Simulation summary

Task: estimate the r²SCAN+rVV10 result for Nd5AgSe8 (1 0 0) (I-4).
Answer: γ_surf 0.93 J m⁻²

Task: estimate the r²SCAN+rVV10 result for ordered In0.25Ga0.75As (1 0 0) (P-43m).
Answer: γ_surf 0.97 J m⁻²

Task: estimate the GGA-PBEsol result for ThRu2B2 (1 1 1) (Fddd).
Answer: γ_surf 2.06 J m⁻²

Task: estimate the r2SCAN meta-GGA result for kesterite Ag2ZnSiSe4 (1 1 0).
Answer: γ_surf 0.46 J m⁻²